DFT results

monolayer HfSe2 on Cu(110) by r2SCAN+rVV10 → unrelaxed work of separation W_sep 0.995 J/m2, vertical distance between the monolayer and the surface 2.216 angstrom, contact work function 4.471 eV, change in E_vac after adding the 2D layer 0.350 eV
Gd3Si5/Si (100) stack, with interfacial Sr by r2SCAN with HSE06 band edges (remark: this method failed its lab check; 4f levels left out) → n-type barrier height 0.28 eV, p-type barrier height 0.84 eV
TaB2 (0001) [P6/mmm]/ZrRh3 (111) [Pm-3m] interface by r2SCAN+rVV10 → work of interfacial separation 5.47 J/m2, shortest nearest-neighbour distance across the interface 2.46 angstrom, work function difference (TaB2 minus ZrRh3) 0.37 eV
Rb2Se3 (010) [Cmc21]/Ba4As2O (001) [I4/mmm] interface by r2SCAN+rVV10 → work of interfacial separation 0.53 J/m2, shortest nearest-neighbour distance across the interface 2.45 angstrom, potential step due to the interface dipole -0.82 eV
bilayer CuCl(OH) by r2SCAN+rVV10 → interlayer separation energy 0.407 J/m2, tangential stiffness 15.3 GPa/nm, van der Waals gap (nucleus to nucleus) 1.934 angstrom
film of NbPd3 (101) [I4/mmm] on GaS (0001) [P63/mmc] by r2SCAN+rVV10 with HSE06 band edges (remark: this method failed a lab check: a barrier's change between two metals on one substrate) → n-type barrier height 1.17 eV, p-type barrier height 1.11 eV
Pt (111)/CoSi (001) interface by r2SCAN+rVV10 (remark: this method failed its lab check) → work of separation (WoS) 3.85 J/m2, adhesion work (no more than twice the surface energy of the metal) 3.85 J/m2, contact angle (CA) 34 deg
film of Cu15Si4 (110) [I-43d] on Li3Sb (110) [Fm-3m] by r2SCAN+rVV10 with HSE06 band edges (remark: this method failed a lab check: a barrier's change between two metals on one substrate) → n-type barrier height 0.72 eV, p-type barrier height 0.31 eV
film of TiAl (101) [P4/mmm] on GdScO3 (110) [Pnma] by r2SCAN+rVV10 with HSE06 band edges (remark: this method failed a lab check: a barrier's change between two metals on one substrate; 4f levels left out) → n-type barrier height 1.87 eV, p-type barrier height 4.41 eV
film of TaN (11-20) [P-62m] on AlSb (100) [F-43m] by r2SCAN+rVV10 with HSE06 band edges (remark: this method failed a lab check: a barrier's change between two metals on one substrate) → n-type barrier height 0.84 eV, p-type barrier height 0.71 eV
Ni (001)/BaF2 (110) interface by r2SCAN+rVV10 with HSE06 band edges → n-type barrier height 3.59 eV
Na (110)/SrO-ended SrTiO3 (001) interface by r2SCAN+rVV10 (remark: this method failed a lab check: a work of adhesion's change between two substrates) → work of separation (WoS) 0.55 J/m2, adhesion work (no more than twice the surface energy of the metal) 0.53 J/m2, contact angle (CA) 0 deg